DFT results

According to r²SCAN + spin-orbit coupling, p-type conduction in Ba₂ZnAsN (P2₁/m) (remark: The undoped crystal's own electrons and holes change the coefficient by 10 μV/K or more up to 10¹⁸ per cm³ at 900 K, and the second set's often at heavier doping and lower temperature too. Those values hang on the gap, and on giving electrons and holes the same relaxation time. r2SCAN usually makes a gap too narrow. HSE06 gives these bands a gap of 1.31 eV) has a Seebeck coefficient S at T = 300 K and doping concentration 1e+21 cm⁻³ of 10 μV/K.
At the r2SCAN meta-GGA level, YScPdAu (Amm2) shows an Au quadrupolar coupling magnitude of 275 MHz and a highest ν_NQR(Au) of 143 MHz.
According to r²SCAN with HSE06 band edges, C_N in indium gallium nitride In₃GaN₄ (Cm) (Wyckoff position 2a at (0.43, 0, 0.1), chemical potentials set by the host's decomposition phases) (remark: further charges may be stable) has a formation energy E_f of the defect with charge +3 for a Fermi level at the top of the valence band of -0.11 eV and a formation energy E_f of the defect with charge +2 for a Fermi level at the top of the valence band of 0.84 eV.
According to r²SCAN+rVV10, R3c BiFeO3(11-20) on P63/m Si3N4(10-10) has a shortest interfacial contact distance of 1.64 angstrom.